Mg2Cd4Se3Te3 (P3m1) was studied in r²SCAN (remark: doubtful: the differences between the cells may be largely numerical noise or rounding), where its electron effective mass m* equals 0.15 m_e. Mg₄Zn₃O₇ (R3̄m, no. 166) (+1.5% strain applied along the [0001] axis) was studied in PBEsol, where its volume equals 10 Å^3/atom. Within r²SCAN, TlCu₄S₃ (P4/mmm, no. 123) is found to have a volume of 17 Å^3/atom. ordered Hf₀.₅Zr₀.₅O₂ (R3̄m, no. 166) was studied in r²SCAN, where its a-axis length equals 3.580 angstrom, its c-axis lattice parameter equals 17.54 angstrom, its volumetric mass density equals 8.541 g/cm3, its average nearest-neighbor distance ⟨dNN⟩ equals 2.183 angstrom, its smallest first-neighbour distance of oxygen equals 2.175 angstrom and its d_max from O to its first coordination shell equals 2.208 angstrom. K₂Au₃ (Immm, no. 71) (+1.2% equibiaxial strain in (001)) was studied in r²SCAN, where its d_max from K to its first coordination shell equals 3.927 angstrom and its lattice strain perpendicular to the (001) planes equals -0.829 %. Within GW (G0W0@PBE), ordered ZnSe₀.₅Te₀.₅ (P3m1, no. 156) is found to have a calculated energy band gap of 1.0 eV. Experimentally, ZnSe0.5Te0.5 (alloy, F-43m) has a band gap of 2.12 eV. Within LDA, ordered Mg₀.₂Zn₀.₈S (R3m, no. 160) (pressure: 4 GPa) is found to have an a-axis length of 3.729 angstrom, a c-axis lattice parameter of 45.90 angstrom, a volumetric mass density of 4.022 g/cm3, an average nearest-neighbor distance ⟨dNN⟩ of 2.273 angstrom, a smallest first-neighbour distance of magnesium of 2.335 angstrom and a d_max from Mg to its first coordination shell of 2.383 angstrom. Within PBE+D3(BJ), InTe (P-6m2) (-0.75% biaxial strain in the (0001) plane) is found to have a direction-averaged hole mass mh (harmonic mean) of 0.109 m_e, a strain energy of 1.018 meV/atom and a direction-averaged in-plane stress σip (positive for tension) of -0.477 GPa. When unstrained InTe (tetragonal, I4/mcm) is measured, the hole mass is 0.26 m_e. La₂TaNbO₈ (C2, no. 5) (-1.5% equibiaxial strain in (100)) was studied in PET-OMat-S+D3(BJ) (machine-learned potential), where its volume equals 14 Å^3/atom. InGa2ScN4 (P3m1) (+0.5% uniaxial strain along [0001]) was studied in r²SCAN, where its calculated energy band gap equals 1.5 eV. cubic PrO₂ was studied in PET-OMat-S (machine-learned potential), where its minimum optical phonon frequency ω_min at the Γ point (imaginary modes negative) equals 211.4 1/cm. Co4GaGe3 (Pmc21) (at 3 GPa) was studied in PBE, where its DOS within ~0.4 eV of EF equals 0.814 states/eV per atom. Sc₂Se₃ (scandium(III) selenide) (R3̄m, no. 166) was studied in LDA (remark: without LO-TO splitting), where its highest phonon wavenumber at q = 0 (without LO–TO splitting) equals 299 1/cm. Within revPBE, FeCoF₄ (Cmmm, no. 65) is found to have a total magnetic moment per atom of 0.2 μB/atom. YHfRu₂ (P4/mmm, no. 123) (-3.6% equibiaxial strain in (001)) was studied in PBEsol, where its DOS within ~0.2 eV of EF equals 0.431 states/eV per atom and its Fermi velocity averaged over the Fermi surface equals 6.482 10⁵ m/s. Within LDA, β-mercurous molybdate (P2₁/c, no. 14) (+2.4% strain applied along the [001] axis) is found to have a direction-averaged hole mass mh (harmonic mean) of 0.770 m_e.